Computed values

Formula  System  Theory  Remark  O K-edge XAS peak cross-section (1st of 3 peaks) [Mb]  X-ray absorption cross-section σ at the 2nd of 3 O K-edge peaks [Mb]  Oxygen K-edge X-ray absorption cross section at peak 3 of 3 [Mb]
amorphous InGaZnO4 (a-InGaZnO4)  O atom (neighbours Zn at 1.91 Å (which has 4 O), In at 2.09 Å (5 O), In at 2.18 Å (6 O), In at 2.27 Å (6 O)), defect-free, quenched sample 4, 1 eV broadening, energy scale calibrated to ZnO's measured peak  r2SCAN with a full core hole  not checked against measurements; a learned potential made the glass  1.29  0.84  0.70